DFT results

When Y2Ni4AgGe3 [P-4m2] is calculated with r2SCAN meta-GGA, the minimum Ni–Ge interatomic distance is 2.28 Å, the minimum Ni–Ag interatomic distance is 2.45 Å and the minimum Y–Ni interatomic distance is 3.10 Å.
We ran r2SCAN+rVV10 on C10H14O4Pd [P2_1/c] and found that its energy above the hull (EAH) is 179 meV atom⁻¹, its crystal binding energy relative to isolated atoms is 4.66 eV atom⁻¹ and its mass density is 1.99 g/cc.
We ran r2SCAN shifted to the HSE06 gap on Li3Sr2IrO6 [P-1] and found that its static refractive index n(0) is 2.09, its high-frequency relative permittivity is 4.35, its optical anisotropy Δn in the long-wavelength limit is 0.121, its birefringence (λ = 589 nm) is 1.687, its optical absorption edge at 1 μm⁻¹ (direct transitions only) is 1.92 eV and its calculated absorption onset relative to the band gap is 0.03 eV.
We ran r2SCAN shifted to the HSE06 gap+SOC on Ba2Ca2BiSbO [I4mm] and found that its refractive index perpendicular to the c axis at 589 nm is 3.37 and its refractive index at 589 nm for light polarized along c is 3.48.
When Nb5W3 [P4/mmm] is calculated with r2SCAN meta-GGA, the bare conduction-electron plasma energy Ep is 7.19 eV, the minimum principal-axis bare plasma energy ħω_p,min is 6.00 eV, the lowest volume plasmon energy Ep is 14.17 eV, the plasmonic quality factor −ε1/ε2 at 633 nm is 0.09, the solar absorptance αs (opaque) is 33 % and the T_vis of a 10 nm film is 18 %.
We ran r2SCAN meta-GGA on Tl4TeO5 [P-1] and found that its mean atoms-in-molecules (AIM) charge on Tl is 0.70 e, its mean atoms-in-molecules (AIM) charge on Te is 3.31 e and its mean atoms-in-molecules (AIM) charge on O is -1.22 e.
When YbCmV2O8 [I-4m2] is calculated with r2SCAN meta-GGA, the minimum V–O interatomic distance is 1.71 Å, the minimum Yb–O interatomic distance is 2.30 Å and the shortest Cm–O bond length is 2.34 Å.
We ran r2SCAN meta-GGA on Fe5Co2 [C2/m] (remark: metallic, and in good metals electrons carry most of the heat) and found that its B/G ratio is 2.05, its compressional wave velocity is 6.24 km/s, its shear wave velocity is 3.40 km/s, its average sound speed v_avg is 3.79 km/s, its θD is 500 K and its amorphous limit of the lattice thermal conductivity is 1.4 W/(m K).
When NiPdSe2 [P-1] is calculated with r2SCAN meta-GGA, the mean atoms-in-molecules (AIM) charge on Ni is 0.52 e, the mean atoms-in-molecules (AIM) charge on Pd is 0.16 e and the mean atoms-in-molecules (AIM) charge on Se is -0.34 e.
We ran r2SCAN+rVV10 on RbUI4 [C2/m] and found that its minimum U–I interatomic distance is 3.09 Å and its minimum Rb–I interatomic distance is 3.64 Å.
We ran r2SCAN+rVV10 on C5H10CuO6 [P2_1] and found that its in-plane me* is 4.6 m_0, its conduction-band density-of-states effective mass is 9.1 m_0, its Nc at 300 K is 6.8e+20 cm^-3, its energy offset of the next same-spin conduction band is 0.00 eV, its energy offset to the CBM of the other spin channel is 2.38 eV and its mh is 4.7 m_0.
We ran r2SCAN+rVV10 on Ba6Sb3O2 [I4/mmm] and found that its ε″ (interband, 0.5 eV) is 14, its ε″ (interband, 0.75 eV) is 4.0, its ε″ (interband, 1 eV) is 1.7, its ε″ (interband, 1.25 eV) is 0.79, its ε″ (interband, 1.5 eV) is 0.07 and its ε″ (interband, 2 eV) is 1.7.